DFT results

NpH2F4 (P2/m) was studied in r²SCAN+rVV10, where its calculated Eg^dir equals 1.21 eV and its calculated band gap in the presence of spin-orbit coupling equals 1.09 eV.
Within r²SCAN+rVV10, C5H5N9 (P-1) is found to have a 2p-projected electron count per C site in the occupied bands of 2.6, a centre of gravity of the occupied C 2p states with respect to the top of the valence band of -5.58 eV, a 1s-projected electron count per H site in the occupied bands of 0.6, a centre of gravity of the occupied H 1s states with respect to the top of the valence band of -5.99 eV, a 2p-projected electron count per N site in the occupied bands of 3.1 and a centre of gravity of the occupied N 2p states with respect to the top of the valence band of -5.14 eV.
Within hybrid DFT (HSE06), BiBa4AsO (I4mm) is found to have a calculated Eg^dir of 1.12 eV, a calculated band gap in the presence of spin-orbit coupling of 0.70 eV and a calculated lowest direct bandgap including spin-orbit interaction of 0.70 eV.
Within DFT (r2SCAN), Sr2MgGa4Al3 (P-4m2) is found to have a nearest-neighbour bond length d(Ga–Al) of 2.55 Å, a nearest-neighbour bond length d(Mg–Ga) of 2.71 Å and a nearest-neighbour bond length d(Sr–Al) of 3.37 Å.